Calculated properties

Task: estimate the optB88-vdW//r²SCAN+rVV10 result for (cyclopentadienyl)tris(dimethylamido)hafnium adsorbed on a full inhibitor layer of bis(dimethylamino)dimethylsilane (bound by SiMe2(NMe2)2 → SiC6H17N2* + ½ H2; 1.9 per nm²) on pristine Ru(0001) (1.57 nm² surface unit cell) (remark: not checked against measurements).
Answer: E$_{ads}$ of the molecule (negative = bound) -0.96 eV

Q: What does r²SCAN+rVV10 give for tris(dimethylamino)silane adsorbed on a full inhibitor layer of butanethiol (bound by BuSH → C4H9* + S* + ½ H2; 2.7 per nm²), less one molecule per cell, on pristine W(110) (1.48 nm² surface unit cell) (remark: not checked against measurements)?
A: The E$_{ads}$ of the molecule (negative = bound) is -0.94 eV.

Task: estimate the rev-vdW-DF2//r²SCAN+rVV10 result for trimethylaluminium adsorbed on a full inhibitor layer of bis(dimethylamino)dimethylsilane (bound by SiMe2(NMe2)2 + H* → SiC4H12N* + C2H7N; 2.1 per nm²) on amorphous SiO$_{2}$ surface with an OH density of 4.1 nm⁻² (1.45 nm² surface unit cell) (remark: not checked against measurements; one patch of a glass that a learned potential made; the slab has a lower form).
Answer: E$_{ads}$ of the molecule (negative = bound) -1.12 eV

Task: estimate the rev-vdW-DF2//r²SCAN+rVV10 result for dichlorobis(cyclopentadienyl)hafnium adsorbed on a full inhibitor layer of acetylacetone (enol) (bound by Hacac + NH2* → C5H7O2* + NH3; 3.4 per nm²) on NH$_{2}$/NH-terminated amorphous Si$_{3}$N$_{4}$ (4.3 NH$_{2}$/nm², 4.3 NH/nm²) (1.16 nm² surface unit cell) (remark: not checked against measurements; one patch of a glass that a learned potential made; the slab has a lower form).
Answer: E$_{ads}$ of the molecule (negative = bound) -0.70 eV